First-principles data

r2SCAN meta-GGA gives Rb2Li2ThO4 in C2/m (+2.25% biaxial strain in the (010) plane, other dimensions held) an energy difference ΔE with respect to the unstrained lattice of 6.479 meV/atom and an average in-plane stress (tensile positive) of 2.683 GPa. DFT (PBEsol) gives Mg₅ZnS₂Te₄ in No. 156 (under biaxial strain of +2.4% in the (0001) plane) an energy difference ΔE with respect to the unstrained lattice of 7.633 meV/atom and an average in-plane stress (tensile positive) of 1.735 GPa. GFN1-xTB (tight binding) predicts that 2H-carborundum (under +3% shear between [11̄00] and [112̄0]) has an energy difference ΔE with respect to the unstrained lattice of 4.363 meV/atom and a τ_shear of 4.114 GPa. SevenNet-0 (machine-learned potential) gives PtNi₄ in No. 87 (uniaxially strained by -4.5% along [110], zero transverse strain) an energy difference ΔE with respect to the unstrained lattice of 26.34 meV/atom and an axial stress under uniaxial loading (tensile positive) of -16.89 GPa. r2SCAN meta-GGA gives Sr2MgSb2 in Cmc21 (-0.8% uniaxial strain along [001]) an energy difference ΔE with respect to the unstrained lattice of 0.189 meV/atom and an axial stress under uniaxial loading (tensile positive) of -0.224 GPa. PET-OMAD-S (machine-learned potential) predicts that Si₄GeSn₃ in No. 160 (under biaxial strain of -1% in the (0001) plane) has an energy difference ΔE with respect to the unstrained lattice of 1.622 meV/atom and an average in-plane stress (tensile positive) of -1.056 GPa. MACE-MPA-0 (machine-learned potential) predicts that RuNi₂Cu in No. 187 (uniaxially strained by -2.25% along [11̄00], zero transverse strain) has an energy difference ΔE with respect to the unstrained lattice of 6.022 meV/atom and an axial stress under uniaxial loading (tensile positive) of -7.322 GPa. DFT (PBEsol) predicts that YSc₃O₈ in No. 8 (ε_biax = +1.6% in the (010) plane, all other strains zero) has an energy difference ΔE with respect to the unstrained lattice of 6.953 meV/atom and an average in-plane stress (tensile positive) of 6.148 GPa. PET-OMat-S+D3(BJ) (machine-learned potential) predicts that Mg₂Cd₃Te₅ in No. 160 (under biaxial strain of -1% in the (101̄0) plane) has an energy difference ΔE with respect to the unstrained lattice of 1.042 meV/atom and an average in-plane stress (tensile positive) of -0.507 GPa. CHGNet 0.3.0 (machine-learned potential) predicts that LiTlCl2 in Cmcm (+3% biaxial strain in the (010) plane, other dimensions held) has an energy difference ΔE with respect to the unstrained lattice of 4.722 meV/atom and an average in-plane stress (tensile positive) of 0.870 GPa. PET-OMAD-S (machine-learned potential) predicts that Cs2GeCl5I in I4mm (+1.5% biaxial strain in the (110) plane, other dimensions held) has an energy difference ΔE with respect to the unstrained lattice of 0.949 meV/atom and an average in-plane stress (tensile positive) of 0.313 GPa. AM05 predicts that Pb₅S₂Se₃ in No. 139 (under biaxial strain of +3% in the (001) plane) has an energy difference ΔE with respect to the unstrained lattice of 20.07 meV/atom and an average in-plane stress (tensile positive) of 3.598 GPa. PET-OMAD-S (machine-learned potential) predicts that B1 silver(I) chloride (uniaxial strain ∥ [111]: +0.8%) has an energy difference ΔE with respect to the unstrained lattice of 0.048 meV/atom and an axial stress under uniaxial loading (tensile positive) of 0.105 GPa. SevenNet-l3i5 (machine-learned potential) gives SnSiGe₂ in No. 160 (ε_biax = +3% in the (0001) plane, all other strains zero) an energy difference ΔE with respect to the unstrained lattice of 19.72 meV/atom and an average in-plane stress (tensile positive) of 3.899 GPa. r2SCAN meta-GGA predicts that NaIn2GaI4 in P2/m (+1.5% uniaxial strain along [001]) has an energy difference ΔE with respect to the unstrained lattice of 0.378 meV/atom and an axial stress under uniaxial loading (tensile positive) of 0.212 GPa. MS2 predicts that GaAl₃N₄ in No. 12 (under biaxial strain of -3% in the (001) plane) has an energy difference ΔE with respect to the unstrained lattice of 30.03 meV/atom and an average in-plane stress (tensile positive) of -19.34 GPa. r2SCAN meta-GGA gives CsSnGaF₆ in No. 1 (uniaxial strain ∥ [001]: -3.6%) (remark: doubtful) an energy difference ΔE with respect to the unstrained lattice of 1.068 meV/atom and an axial stress under uniaxial loading (tensile positive) of -0.501 GPa. r2SCAN meta-GGA gives Al2In2PAsSb2 in Fmm2 (+2% uniaxial strain along [100]) an energy difference ΔE with respect to the unstrained lattice of 2.917 meV/atom and an axial stress under uniaxial loading (tensile positive) of 1.654 GPa. r2SCAN meta-GGA predicts that Sc₂InAlN₄ in No. 166 (ε_biax = +1.5% in the (0001) plane, all other strains zero) has an energy difference ΔE with respect to the unstrained lattice of 7.811 meV/atom and an average in-plane stress (tensile positive) of 7.783 GPa. r2SCAN meta-GGA gives half-Heusler HfPdSn (under biaxial strain of -2.4% in the (111) plane) an energy difference ΔE with respect to the unstrained lattice of 20.75 meV/atom and an average in-plane stress (tensile positive) of -6.758 GPa. PBEsol+D3(BJ) gives GeSiC₂ in No. 115 (under biaxial strain of -1.2% in the (001) plane) an energy difference ΔE with respect to the unstrained lattice of 4.116 meV/atom and an average in-plane stress (tensile positive) of -5.001 GPa. MACE-MPA-0 (machine-learned potential) predicts that CdBe₃S₃Se in No. 25 (uniaxial strain ∥ [100]: +3%) has an energy difference ΔE with respect to the unstrained lattice of 4.980 meV/atom and an axial stress under uniaxial loading (tensile positive) of 2.980 GPa. r2SCAN meta-GGA predicts that Bi2WO6 in Aea2 (-1.5% uniaxial strain along [010]) has an energy difference ΔE with respect to the unstrained lattice of 0.841 meV/atom and an axial stress under uniaxial loading (tensile positive) of -1.275 GPa. PET-OMat-S (machine-learned potential) gives Heusler MnCo₂Ge (under biaxial strain of -4.5% in the (001) plane) an energy difference ΔE with respect to the unstrained lattice of 30.80 meV/atom and an average in-plane stress (tensile positive) of -7.679 GPa. DFT (PBEsol) predicts that Ga₅AlP₄As₂ in No. 156 (uniaxial strain ∥ [112̄0]: -1%) has an energy difference ΔE with respect to the unstrained lattice of 0.796 meV/atom and an axial stress under uniaxial loading (tensile positive) of -1.203 GPa. PET-OMat-S+D3(BJ) (machine-learned potential) predicts that HfSSe in P3m1 (-0.8% biaxial strain in the (0001) plane) has an energy difference ΔE with respect to the unstrained lattice of 1.353 meV/atom and an average in-plane stress (tensile positive) of -1.196 GPa. DFT (PBEsol) predicts that pyrite-type SiN₂ (under biaxial strain of -1.2% in the (001) plane) has an energy difference ΔE with respect to the unstrained lattice of 5.704 meV/atom and an average in-plane stress (tensile positive) of -10.72 GPa. DFT (PBEsol) predicts that δ-TaNO (under biaxial strain of -3% in the (001) plane) has an energy difference ΔE with respect to the unstrained lattice of 25.56 meV/atom and an average in-plane stress (tensile positive) of -9.623 GPa. SCAN+rVV10 gives SbS₂ in No. 12 (under biaxial strain of +0.5% in the (001) plane) an energy difference ΔE with respect to the unstrained lattice of 0.274 meV/atom and an average in-plane stress (tensile positive) of 0.461 GPa. MACE-MPA-0 (machine-learned potential) gives Sn7Ge4Si in P3m1 (+2.4% biaxial strain in the (0001) plane) an energy difference ΔE with respect to the unstrained lattice of 7.653 meV/atom and an average in-plane stress (tensile positive) of 1.640 GPa. PET-MAD-S 1.6 (machine-learned potential) predicts that MoPt2-type VPt₂ (under biaxial strain of +2% in the (001) plane) has an energy difference ΔE with respect to the unstrained lattice of 12.60 meV/atom and an average in-plane stress (tensile positive) of 6.898 GPa. r2SCAN meta-GGA gives Ba₂BiSbO₆ in No. 148 (ε_biax = +2% in the (0001) plane, all other strains zero) an energy difference ΔE with respect to the unstrained lattice of 11.62 meV/atom and an average in-plane stress (tensile positive) of 5.641 GPa.